Relaxed structures from a DFT study of these cases:
- tricarbonyl(cycloheptatriene)molybdenum adsorbed on a full inhibitor layer of ethanol (bound by EtOH → C2H5O* + ½ H2; 6.7 per nm²) on bare W(110)
- the reaction Mo(cht)(CO)3 → C10H7MoO3* + H* (by C-H scission; Mo(cht)(CO)3 = tricarbonyl(cycloheptatriene)molybdenum) at a full inhibitor layer of ethanol (bound by EtOH → C2H5O* + ½ H2; 6.7 per nm²) on bare W(110)
- the reaction Mo(cht)(CO)3 → Mo(cht)(CO)2* + CO* (Mo(cht)(CO)3 = tricarbonyl(cycloheptatriene)molybdenum) at a full inhibitor layer of ethanol (bound by EtOH → C2H5O* + ½ H2; 6.7 per nm²) on bare W(110)
- the reaction [C2H5O]* + Mo(cht)(CO)3 → [C2H5O]Mo(cht)(CO)2* + CO (Mo(cht)(CO)3 = tricarbonyl(cycloheptatriene)molybdenum) at a full inhibitor layer of ethanol (bound by EtOH → C2H5O* + ½ H2; 6.7 per nm²) on bare W(110)
- tricarbonyl(cycloheptatriene)molybdenum adsorbed on a full inhibitor layer of ethanol (bound by EtOH → C2H5O* + ½ H2; 6.7 per nm²), less one molecule per cell, on bare W(110)
- the reaction Mo(cht)(CO)3 → C10H7MoO3* + H* (by C-H scission; Mo(cht)(CO)3 = tricarbonyl(cycloheptatriene)molybdenum) at a full inhibitor layer of ethanol (bound by EtOH → C2H5O* + ½ H2; 6.7 per nm²), less one molecule per cell, on bare W(110)
- the reaction [C2H5O]* + Mo(cht)(CO)3 → [C2H5O]Mo(cht)(CO)2* + CO (Mo(cht)(CO)3 = tricarbonyl(cycloheptatriene)molybdenum) at a full inhibitor layer of ethanol (bound by EtOH → C2H5O* + ½ H2; 6.7 per nm²), less one molecule per cell, on bare W(110)
- the reaction Mo(cht)(CO)3 → Mo(cht)(CO)2* + CO* (Mo(cht)(CO)3 = tricarbonyl(cycloheptatriene)molybdenum) at a full inhibitor layer of ethanol (bound by EtOH → C2H5O* + ½ H2; 6.7 per nm²), less one molecule per cell, on bare W(110)

They can include metastable forms and reference structures, such as a clean host or a free molecule. Learned potentials proposed many of the starting structures, and made any amorphous part.

A slab (C27H53MoO11W84), relaxed in r2SCAN+rVV10 with the first 42 atoms held:
176
Lattice="12.9382 0 0 -5.9863 11.47 0 0 0 30" pbc="T T F"
W 3.862 0.273 6
W 11.586 0.819 6
W 6.373 1.365 6
W 1.159 1.912 6
W 8.883 2.458 6
W 3.669 3.004 6
W -1.545 3.55 6
W 6.179 4.096 6
W 0.965 4.643 6
W 8.69 5.189 6
W 3.476 5.735 6
W -1.738 6.281 6
W 5.986 6.827 6
W 0.772 7.374 6
W 8.497 7.92 6
W 3.283 8.466 6
W -1.931 9.012 6
W 5.793 9.558 6
W 0.579 10.104 6
W -4.635 10.651 6
W 3.09 11.197 6
W 0 0 8.235
W 7.724 0.546 8.235
W 2.51 1.092 8.235
W 10.235 1.639 8.235
W 5.021 2.185 8.235
W -0.193 2.731 8.235
W 7.531 3.277 8.235
W 2.317 3.823 8.235
W 10.042 4.37 8.235
W 4.828 4.916 8.235
W -0.386 5.462 8.235
W 7.338 6.008 8.235
W 2.124 6.554 8.235
W -3.09 7.101 8.235
W 4.635 7.647 8.235
W -0.579 8.193 8.235
W 7.145 8.739 8.235
W 1.931 9.285 8.235
W -3.283 9.832 8.235
W 4.441 10.378 8.235
W -0.772 10.924 8.235
W 6.354 1.373 10.441
W 6.169 4.093 10.449
W 8.527 7.918 10.434
W 5.816 9.537 10.409
W 3.068 11.217 10.433
W 3.86 0.265 10.471
W 11.573 0.81 10.497
W 1.142 1.9 10.519
W 8.884 2.467 10.459
W 3.644 3.01 10.479
W -1.549 3.53 10.536
W 0.965 4.643 10.506
W 8.709 5.191 10.477
W 3.473 5.747 10.488
W -1.72 6.274 10.475
W 6.002 6.828 10.473
W 0.78 7.377 10.502
W 3.286 8.464 10.497
W -1.919 9.002 10.475
W 0.584 10.091 10.511
W -4.628 10.64 10.461
W 7.324 5.987 12.549
W 4.446 10.356 12.53
W 7.784 0.607 12.588
W 5.064 2.124 12.592
W 7.487 3.234 12.639
W 9.959 4.451 12.638
W 4.865 4.797 12.623
W 7.126 8.703 12.635
W -3.29 9.895 12.59
W 12.926 0.014 12.724
W 2.411 1.042 12.683
W -0.284 2.727 12.714
W 2.468 3.826 12.729
W -0.257 5.486 12.719
W 2.174 6.478 12.674
W -3.071 7.118 12.692
W 4.628 7.679 12.727
W -0.601 8.105 12.662
W -0.85 10.949 12.671
W 1.825 9.371 12.78
W 10.161 1.77 12.917
C 3.347 11.34 13.986
O 6.575 4.754 14.113
O -4.152 8.729 14.098
C 5.923 9.891 14.082
O 4.989 0.845 14.296
O 2.553 2.389 14.287
O 3.309 7.254 14.323
O 0.345 9.007 14.305
O -0.104 4.099 14.357
O 9.643 5.869 14.369
O 5.95 8.536 14.384
O 2.096 10.903 14.361
Mo 11.214 0.192 14.783
H 6.687 1.78 14.975
O 10.263 2.08 15.103
H 4.437 5.717 15.052
H 0.989 7.32 15.248
H -2.573 7.525 15.34
C 5.736 1.404 15.377
H 8.734 3.368 15.445
C 6.87 5.301 15.425
H -1.515 6.159 15.364
H 6.524 6.341 15.429
C 3.863 6.566 15.449
H 1.142 1.563 15.527
H -1.81 4.147 15.5
H 7.951 5.304 15.501
C -2.562 6.442 15.465
C 0.829 8.37 15.505
C -4.354 9.089 15.488
H 7.624 9.595 15.546
H -3.297 10.946 15.466
C 1.916 2.341 15.569
C -0.754 3.923 15.631
H 5.167 2.269 15.711
H 1.433 3.298 15.698
H 1.801 8.821 15.722
H 8.361 1.674 15.757
H 2.126 5.412 15.832
H -2.268 9.569 15.826
C 9.139 2.438 15.871
H -0.709 2.864 15.877
H 4.555 7.256 15.942
C -3.259 9.99 15.994
H 8.502 8.162 16.052
H 0.674 11.122 16.178
H 5.185 4.382 16.425
C 2.833 6.021 16.396
H 5.265 9.396 16.433
C 5.991 0.443 16.506
H -0.011 5.772 16.531
H 6.975 11.131 16.454
H 3.405 1.17 16.617
H 6.716 3.526 16.639
C 6.259 4.51 16.554
H -1.025 7.973 16.552
C 2.857 2.101 16.722
C -0.074 8.474 16.71
C 4.981 10.4 16.733
H 3.566 2.922 16.837
C -0.163 4.723 16.778
C -3.117 6.085 16.828
H 5.062 0.01 16.88
H 2.292 6.799 16.934
H 9.772 5.009 16.976
H 8.823 6.493 16.99
H -0.265 9.5 17.006
C 6.02 11.338 16.95
H 0.786 4.324 17.131
H 3.324 5.387 17.139
H 3.029 9.659 17.148
H -3.394 10.167 17.065
H 3.119 11.391 17.175
H 6.47 0.976 17.334
C 9.441 2.617 17.35
H 10.371 3.161 17.512
H 6.43 5.047 17.491
H 0.424 7.976 17.549
C 3.662 10.488 17.472
H 2.265 2.042 17.64
H -0.862 4.672 17.616
H -2.464 6.505 17.597
H 8.63 3.176 17.825
H -0.041 1.586 17.867
H 9.541 1.671 17.873
C 12.139 0.818 18.009
C 3.815 10.45 18.964
C 11.529 0.779 19.228
H 3.218 9.718 19.503
C 4.599 11.273 19.694
H 11.845 1.517 19.959
H 4.517 11.19 20.775
